Calculated properties

Within r2SCAN meta-GGA, MnVTe$_3$ (P$\bar{3}$1c, no. 163) is found to have a formation energy per atom of -0.5 eV per atom.
Within r2SCAN meta-GGA, K$_2$LiRuH$_6$ (P$\bar{3}$m1, no. 164) is found to have a formation energy per atom of -0.3 eV per atom.
Within r2SCAN meta-GGA, PrMn$_2$Si$_2$ (I4/mmm, no. 139) is found to have a formation energy per atom of -0.6 eV per atom.
Within r2SCAN meta-GGA, Al$_2$CS (I$\bar{4}$2d, no. 122) is found to have a formation energy per atom of -0.7 eV per atom.
Y$_2$MnAl$_3$ (R$\bar{3}$m, no. 166) was studied in r2SCAN meta-GGA, where its formation energy per atom equals -0.5 eV per atom.
zinc blende ZnTe was studied in r2SCAN meta-GGA, where its formation energy per atom equals -0.6 eV per atom. As measured, ZnTe (F-43m) has a formation enthalpy of -120.5 kJ/mol (zincblende, 298 K).
Li$_2$BaTe$_2$ (P$\bar{3}$m1, no. 164) was studied in r2SCAN meta-GGA, where its formation energy per atom equals -1.5 eV per atom.
La$_2$Co$_2$Ag (Cmmm, no. 65) was studied in r2SCAN meta-GGA, where its formation energy per atom equals -0.1 eV per atom.
Within r2SCAN meta-GGA, Ba$_3$Bi$_2$TeO$_9$ (P$\bar{3}$c1, no. 165) is found to have a formation energy per atom of -2.1 eV per atom.
LiGe$_3$SbTe$_5$ (Cm, no. 8) was studied in r2SCAN meta-GGA, where its formation energy per atom equals -0.2 eV per atom.
Within r²SCAN+U, Cs$_2$CoSiO$_4$ (Cmc2$_1$, no. 36) is found to have a formation energy per atom of -2.3 eV per atom.
Within r²SCAN+rVV10, Rb$_2$TeSe$_4$ (C2/m, no. 12) is found to have a formation energy per atom of -0.7 eV per atom.
Cd$_2$Sn$_2$As$_3$P (C2, no. 5) was studied in r²SCAN+rVV10, where its formation energy per atom equals -0.2 eV per atom.
AcFeO$_3$ (Pm$\bar{3}$m, no. 221) was studied in r²SCAN+U, where its formation energy per atom equals -2.8 eV per atom.
Li$_2$Cr$_4$Si$_4$O$_{13}$ (P$\bar{1}$, no. 2) was studied in r²SCAN+U, where its formation energy per atom equals -2.6 eV per atom.
Cu$_2$InAlSe$_3$S (P1, no. 1) was studied in r2SCAN meta-GGA, where its formation energy per atom equals -0.7 eV per atom.
Within r²SCAN+U+rVV10, Ba$_2$La$_4$CuPtO$_{10}$ (Cmmm, no. 65) is found to have a formation energy per atom of -3.0 eV per atom.
Within r2SCAN meta-GGA, Sr2BeO3 (Cmce) is found to have a formation energy per atom of -3.0 eV per atom.
Cr$_2$Ir$_2$C (R$\bar{3}$m, no. 166) was studied in r2SCAN meta-GGA, where its formation energy per atom equals -0.1 eV per atom.
CaCd3O4 (Cmmm) was studied in r2SCAN meta-GGA, where its formation energy per atom equals -1.8 eV per atom.
Sr$_3$MnTiO$_7$ (I4mm, no. 107) was studied in r2SCAN meta-GGA, where its formation energy per atom equals -3.0 eV per atom.
Within r2SCAN meta-GGA, Fe5Al8 (I-43m) is found to have a formation energy per atom of -0.2 eV per atom.
Ni2Co(PO4)2 (P21) was studied in r²SCAN+U, where its formation energy per atom equals -2.0 eV per atom.
Within r²SCAN+U, o-lutetium manganite is found to have a formation energy per atom of -3.0 eV per atom.
Within r2SCAN meta-GGA, VFe3Si2 (P-3m1) is found to have a formation energy per atom of -0.3 eV per atom.
Within r2SCAN meta-GGA, Mn$_3$InC (Pm$\bar{3}$m, no. 221) is found to have a formation energy per atom of -0.1 eV per atom.
Y$_2$V$_2$O$_7$ (P$\bar{1}$, no. 2) was studied in r²SCAN+U, where its formation energy per atom equals -3.2 eV per atom.
Within r2SCAN meta-GGA, rock salt strontium telluride is found to have a formation energy per atom of -2.0 eV per atom.
FeRh$_4$Al$_5$ (P4/mmm, no. 123) was studied in r2SCAN meta-GGA, where its formation energy per atom equals -1.0 eV per atom.
Within r2SCAN meta-GGA, Sc$_2$HfN$_3$ (P$\bar{3}$m1, no. 164) is found to have a formation energy per atom of -2.1 eV per atom.
Ti$_4$VBi$_2$ (I4/mcm, no. 140) was studied in r2SCAN meta-GGA, where its formation energy per atom equals -0.2 eV per atom.
Within r2SCAN meta-GGA, MoGa$_4$ (Im$\bar{3}$m, no. 229) is found to have a formation energy per atom of -0.2 eV per atom.